crystal, space group, method, theoretical band gap [eV]
AlHf2SiGe, "Imm2, No. 44", HSE, 0.0
Rh6Cu3SnSi2, Immm, r2SCAN+SOC, 0.0